Calculations on AgPdAsO6 (P-31c, trigonal) with DFT-r2SCAN yield a number of electrons in occupied 4d states per Ag atom of 9.2, a centre of gravity of the occupied Ag 4d states with respect to the top of the valence band of -3.52 eV, a number of electrons in occupied 4d states per Pd atom of 7.8, a centre of gravity of the occupied Pd 4d states with respect to the top of the valence band of -4.13 eV, a number of electrons in occupied 4s states per As atom of 0.7 and a centre of gravity of the occupied As 4s states with respect to the top of the valence band of -9.48 eV.

Calculations on C4H6CuN3 (I-42d, tetragonal) with r²SCAN+rVV10 yield a number of electrons in occupied 3d states per Cu atom of 9.7, a centre of gravity of the occupied Cu 3d states with respect to the top of the valence band of -1.34 eV, a number of electrons in occupied 2p states per C atom of 2.7, a centre of gravity of the occupied C 2p states with respect to the top of the valence band of -6.86 eV, a number of electrons in occupied 2p states per N atom of 3.6 and a centre of gravity of the occupied N 2p states with respect to the top of the valence band of -6.19 eV.

With DFT-r2SCAN, we obtain for LaCdSbO (P4/nmm) a number of electrons in occupied 5s states per Sb atom of 1.7, a centre of gravity of the occupied Sb 5s states with respect to the top of the valence band of -9.37 eV, a number of electrons in occupied 5p states per Sb atom of 4.3, a centre of gravity of the occupied Sb 5p states with respect to the top of the valence band of -2.43 eV, a number of electrons in occupied 2p states per O atom of 4.7 and a centre of gravity of the occupied O 2p states with respect to the top of the valence band of -4.23 eV.

Calculations on Tl3In3SnI8 (R-3m) with r²SCAN+rVV10 yield a number of electrons in occupied 6s states per Tl atom of 2.0, a centre of gravity of the occupied Tl 6s states with respect to the top of the valence band of -4.76 eV, a number of electrons in occupied 6p states per Tl atom of 1.0, a number of electrons in occupied 5s states per In atom of 1.9, a centre of gravity of the occupied In 5s states with respect to the top of the valence band of -3.01 eV and a number of electrons in occupied 5p states per In atom of 1.0.

With DFT-r2SCAN, we obtain for BaAg2Al3 (P6/mmm, hexagonal) a number of electrons in occupied 5p states per Ba atom of 6.0, a centre of gravity of the occupied Ba 5p states with respect to the Fermi energy of -13.27 eV, a number of electrons in occupied 4d states per Ag atom of 9.8, a centre of gravity of the occupied Ag 4d states with respect to the Fermi energy of -5.45 eV, a number of electrons in occupied 3p states per Al atom of 2.6 and a centre of gravity of the occupied Al 3p states with respect to the Fermi energy of -2.79 eV.

With r²SCAN+U, we obtain for Sr2YAlCr2O7 (Ima2, orthorhombic) a number of electrons in occupied 4d states per Y atom of 1.3, a centre of gravity of the occupied Y 4d states with respect to the top of the valence band of -4.04 eV, a number of electrons in occupied 3p states per Al atom of 0.7, a centre of gravity of the occupied Al 3p states with respect to the top of the valence band of -4.61 eV, a number of electrons in occupied 3d states per Cr atom of 4.4 and a centre of gravity of the occupied Cr 3d states with respect to the top of the valence band of -1.77 eV.

With DFT-r2SCAN, we obtain for Hf2CN (P4/mmm, tetragonal) a number of electrons in occupied 5d states per Hf atom of 2.5, a centre of gravity of the occupied Hf 5d states with respect to the Fermi energy of -4.47 eV, a number of electrons in occupied 2p states per C atom of 3.4, a centre of gravity of the occupied C 2p states with respect to the Fermi energy of -3.87 eV, a number of electrons in occupied 2p states per N atom of 4.1 and a centre of gravity of the occupied N 2p states with respect to the Fermi energy of -5.42 eV.

With r²SCAN+U, we obtain for Sr2LaMn3O9 (C2/c, monoclinic) a number of electrons in occupied 2p states per O atom of 5.0 and a centre of gravity of the occupied O 2p states with respect to the Fermi energy of -3.37 eV.

With r²SCAN+rVV10, we obtain for C10H6Cl3NO2S (P-1, triclinic) a number of electrons in occupied 2p states per N atom of 3.4, a centre of gravity of the occupied N 2p states with respect to the top of the valence band of -4.55 eV, a number of electrons in occupied 3p states per S atom of 3.4, a centre of gravity of the occupied S 3p states with respect to the top of the valence band of -4.56 eV, a number of electrons in occupied 3p states per Cl atom of 5.0 and a centre of gravity of the occupied Cl 3p states with respect to the top of the valence band of -4.09 eV.

Calculations on Ba4Mg3Zn2 (C2/m, monoclinic) with DFT-r2SCAN yield a number of electrons in occupied 5p states per Ba atom of 6.0, a centre of gravity of the occupied Ba 5p states with respect to the Fermi energy of -14.41 eV, a number of electrons in occupied 3d states per Zn atom of 10 and a centre of gravity of the occupied Zn 3d states with respect to the Fermi energy of -7.24 eV.

Calculations on HgMnTeO6 (P312, trigonal) with r²SCAN+U yield a number of electrons in occupied 5d states per Hg atom of 9.9, a centre of gravity of the occupied Hg 5d states with respect to the top of the valence band of -4.47 eV, a number of electrons in occupied 3d states per Mn atom of 4.8, a centre of gravity of the occupied Mn 3d states with respect to the top of the valence band of -3.85 eV, a number of electrons in occupied 5s states per Te atom of 0.7 and a centre of gravity of the occupied Te 5s states with respect to the top of the valence band of -9.62 eV.

With r²SCAN+rVV10, we obtain for Pt2IrTe6 (C2/m, monoclinic) a number of electrons in occupied 5p states per Te atom of 4.1 and a centre of gravity of the occupied Te 5p states with respect to the Fermi energy of -3.31 eV.

With DFT-r2SCAN, we obtain for YSi3N5 (P212121, orthorhombic) a number of electrons in occupied 4d states per Y atom of 1.2, a centre of gravity of the occupied Y 4d states with respect to the top of the valence band of -2.07 eV, a number of electrons in occupied 3p states per Si atom of 1.1, a centre of gravity of the occupied Si 3p states with respect to the top of the valence band of -4.69 eV, a number of electrons in occupied 2p states per N atom of 4.5 and a centre of gravity of the occupied N 2p states with respect to the top of the valence band of -2.97 eV.

With DFT-r2SCAN, we obtain for Pb5Zr3Ti2O15 (PZT 60/40) (Cm, monoclinic) a number of electrons in occupied 6s states per Pb atom of 1.8, a centre of gravity of the occupied Pb 6s states with respect to the top of the valence band of -5.49 eV, a number of electrons in occupied 6p states per Pb atom of 0.9, a centre of gravity of the occupied Pb 6p states with respect to the top of the valence band of -3.00 eV, a number of electrons in occupied 4d states per Zr atom of 1.8 and a centre of gravity of the occupied Zr 4d states with respect to the top of the valence band of -3.37 eV.

With r²SCAN+rVV10, we obtain for Tl2HgSnSe4 (I-42m, tetragonal) a number of electrons in occupied 6s states per Tl atom of 1.9, a centre of gravity of the occupied Tl 6s states with respect to the top of the valence band of -4.72 eV, a number of electrons in occupied 6p states per Tl atom of 1.0, a number of electrons in occupied 5d states per Hg atom of 10, a centre of gravity of the occupied Hg 5d states with respect to the top of the valence band of -6.82 eV and a number of electrons in occupied 5s states per Sn atom of 1.3.

Calculations on MgAg6Al5 (Cmmm, orthorhombic) with DFT-r2SCAN yield a number of electrons in occupied 4d states per Ag atom of 9.8, a centre of gravity of the occupied Ag 4d states with respect to the Fermi energy of -5.96 eV, a number of electrons in occupied 3p states per Al atom of 2.6 and a centre of gravity of the occupied Al 3p states with respect to the Fermi energy of -3.98 eV.

With r²SCAN+rVV10, we obtain for Bi6CdS8I4 (P-1, triclinic) a number of electrons in occupied 6s states per Bi atom of 1.9, a centre of gravity of the occupied Bi 6s states with respect to the top of the valence band of -9.79 eV, a number of electrons in occupied 6p states per Bi atom of 2.2, a number of electrons in occupied 4d states per Cd atom of 10, a centre of gravity of the occupied Cd 4d states with respect to the top of the valence band of -7.52 eV and a number of electrons in occupied 3p states per S atom of 4.7.

Calculations on PtCu3Zn4 (Pmma, orthorhombic) with DFT-r2SCAN yield a number of electrons in occupied 5d states per Pt atom of 9.4, a centre of gravity of the occupied Pt 5d states with respect to the Fermi energy of -3.70 eV, a number of electrons in occupied 3d states per Cu atom of 9.8, a centre of gravity of the occupied Cu 3d states with respect to the Fermi energy of -3.33 eV, a number of electrons in occupied 3d states per Zn atom of 10 and a centre of gravity of the occupied Zn 3d states with respect to the Fermi energy of -7.73 eV.

With DFT-r2SCAN, we obtain for La3GaAl3 (C2/m, monoclinic) a number of electrons in occupied 5d states per La atom of 2.2, a centre of gravity of the occupied La 5d states with respect to the Fermi energy of -1.51 eV, a number of electrons in occupied 4f states per La atom of 0.1, a centre of gravity of the occupied La 4f states with respect to the Fermi energy of -1.11 eV, a number of electrons in occupied 4s states per Ga atom of 1.1 and a centre of gravity of the occupied Ga 4s states with respect to the Fermi energy of -6.63 eV.

Calculations on LaAu8Al4 (I4/mmm, tetragonal) with DFT-r2SCAN yield a number of electrons in occupied 5d states per La atom of 2.3, a centre of gravity of the occupied La 5d states with respect to the Fermi energy of -3.29 eV, a number of electrons in occupied 4f states per La atom of 0.2, a centre of gravity of the occupied La 4f states with respect to the Fermi energy of -2.97 eV, a number of electrons in occupied 5d states per Au atom of 9.6 and a centre of gravity of the occupied Au 5d states with respect to the Fermi energy of -5.06 eV.

With DFT-r2SCAN, we obtain for Rb2Sr2TeO6 (C2/m) a number of electrons in occupied 4p states per Rb atom of 6.0, a centre of gravity of the occupied Rb 4p states with respect to the top of the valence band of -10.04 eV, a number of electrons in occupied 5s states per Te atom of 0.7, a centre of gravity of the occupied Te 5s states with respect to the top of the valence band of -8.44 eV, a number of electrons in occupied 5p states per Te atom of 1.3 and a centre of gravity of the occupied Te 5p states with respect to the top of the valence band of -4.42 eV.

Calculations on Ba8Sn2Sb (C2/m, monoclinic) with DFT-r2SCAN yield a number of electrons in occupied 5s states per Sb atom of 1.8, a centre of gravity of the occupied Sb 5s states with respect to the Fermi energy of -8.80 eV, a number of electrons in occupied 5p states per Sb atom of 4.9 and a centre of gravity of the occupied Sb 5p states with respect to the Fermi energy of -2.08 eV.

Calculations on CeSc3(BO3)4 (R32) with r²SCAN+U yield a number of electrons in occupied 2p states per B atom of 1.0, a centre of gravity of the occupied B 2p states with respect to the top of the valence band of -6.35 eV, a number of electrons in occupied 2p states per O atom of 4.9 and a centre of gravity of the occupied O 2p states with respect to the top of the valence band of -4.65 eV.

With DFT-r2SCAN, we obtain for Sc4RhPt2Ag (R-3m, rhombohedral) a number of electrons in occupied 3d states per Sc atom of 1.8, a centre of gravity of the occupied Sc 3d states with respect to the Fermi energy of -2.67 eV, a number of electrons in occupied 4d states per Rh atom of 8.4, a centre of gravity of the occupied Rh 4d states with respect to the Fermi energy of -2.78 eV, a number of electrons in occupied 5d states per Pt atom of 9.0 and a centre of gravity of the occupied Pt 5d states with respect to the Fermi energy of -3.91 eV.

With DFT-r2SCAN, we obtain for Sc3Pt4Ga4 (Immm, orthorhombic) a number of electrons in occupied 3d states per Sc atom of 1.7, a centre of gravity of the occupied Sc 3d states with respect to the Fermi energy of -2.53 eV, a number of electrons in occupied 5d states per Pt atom of 9.0, a centre of gravity of the occupied Pt 5d states with respect to the Fermi energy of -3.87 eV, a number of electrons in occupied 4s states per Ga atom of 1.2 and a centre of gravity of the occupied Ga 4s states with respect to the Fermi energy of -6.92 eV.

Calculations on Tl2U3Te6 (C2/m, monoclinic) with r²SCAN+rVV10 yield a number of electrons in occupied 5s states per Te atom of 1.7, a centre of gravity of the occupied Te 5s states with respect to the Fermi energy of -10.98 eV, a number of electrons in occupied 5p states per Te atom of 4.3 and a centre of gravity of the occupied Te 5p states with respect to the Fermi energy of -2.54 eV.

Calculations on La2GaGe6 (C2/m, monoclinic) with DFT-r2SCAN yield a number of electrons in occupied 4p states per Ga atom of 1.9, a centre of gravity of the occupied Ga 4p states with respect to the Fermi energy of -4.59 eV, a number of electrons in occupied 4s states per Ge atom of 1.4, a centre of gravity of the occupied Ge 4s states with respect to the Fermi energy of -8.70 eV, a number of electrons in occupied 4p states per Ge atom of 2.6 and a centre of gravity of the occupied Ge 4p states with respect to the Fermi energy of -3.31 eV.

Calculations on In2GaI5 (Cm, monoclinic) with r²SCAN+rVV10 yield a number of electrons in occupied 5p states per I atom of 5.2 and a centre of gravity of the occupied I 5p states with respect to the top of the valence band of -2.14 eV.

Calculations on Rb3Np2O5F2 (Cmmm) with r²SCAN+U yield a number of electrons in occupied 2p states per O atom of 4.7, a centre of gravity of the occupied O 2p states with respect to the top of the valence band of -2.73 eV, a number of electrons in occupied 2p states per F atom of 5.7 and a centre of gravity of the occupied F 2p states with respect to the top of the valence band of -4.52 eV.

Calculations on C8H3Cl2FN2 (P21/c) with r²SCAN+rVV10 yield a number of electrons in occupied 3p states per Cl atom of 5.0, a centre of gravity of the occupied Cl 3p states with respect to the top of the valence band of -2.96 eV, a number of electrons in occupied 2p states per F atom of 5.3 and a centre of gravity of the occupied F 2p states with respect to the top of the valence band of -5.83 eV.

With r²SCAN+U, we obtain for K2MnNb6Cl18 (R-3, rhombohedral) a number of electrons in occupied 3p states per K atom of 6.0, a centre of gravity of the occupied K 3p states with respect to the top of the valence band of -14.22 eV, a number of electrons in occupied 3d states per Mn atom of 5.2, a centre of gravity of the occupied Mn 3d states with respect to the top of the valence band of -4.16 eV, a number of electrons in occupied 4d states per Nb atom of 3.8 and a centre of gravity of the occupied Nb 4d states with respect to the top of the valence band of -3.06 eV.

With DFT-r2SCAN, we obtain for KDy(SO4)2·H2O (P21/c, monoclinic) a number of electrons in occupied 3p states per S atom of 1.2, a centre of gravity of the occupied S 3p states with respect to the top of the valence band of -5.98 eV, a number of electrons in occupied 2p states per O atom of 4.9 and a centre of gravity of the occupied O 2p states with respect to the top of the valence band of -2.81 eV.